{"compound": "bixbyite In2O3", "space_group": "Ia-3", "system": "interstitial F", "method": "DFT-HSE06", "remark": "further charges may be stable", "E_ZPL (electron capture, initial charge 0) [eV]": 1.75, "dFC (electron capture, initial charge state 0) [eV]": 1.58}
{"compound": "GdMn4Al8", "space_group": "I4/mmm", "system": "(110) surface, ending in half a plane of Mn over 2 Al", "method": "DFT-r2SCAN", "sphere-integrated magnetic moment of the topmost manganese atoms [μ_B]": 3.80, "sphere-integrated magnetic moment of the topmost gadolinium atoms [μ_B]": 7.25}
{"compound": "HfO6Se2", "space_group": "R3, No. 146", "method": "r2SCAN+rVV10", "cell volume per atom [Å^3/atom]": 15.2}
{"compound": "HfO2", "space_group": "Pca21", "system": "F on O's site next to a vacancy of Hf", "method": "DFT-r2SCAN", "remark": "F_O–v_Hf can rearrange into a lower defect; v_Hf(-4) may not be converged; v_Hf can rearrange into a lower defect", "binding energy Eb (F_O¹⁺ + V_Hf⁴⁻ -> (F_O–V_Hf)³⁻, isolated defects minus complex) [eV]": 1.67}